Simulation summary

crystal & system & functional & remark & shortest interfacial C-La bond, adsorbate C to substrate La [angstrom] & shortest interfacial Mg-O bond, adsorbate Mg to substrate O [angstrom] & largest Mg-C bond length change upon adsorption [angstrom] & largest C-H bond length change upon adsorption [angstrom] & maximum change in C–C bond length upon adsorption [angstrom] \\
\hline
MgCp2 adsorbed on bare hexagonal La2O3(0001) & coverage 0.83 per nm², intact & r2SCAN+rVV10 & partly dissociated, with a bond stretched by over 18% & 2.90 & 1.90 & 2.293 & 0.014 & -0.013 \\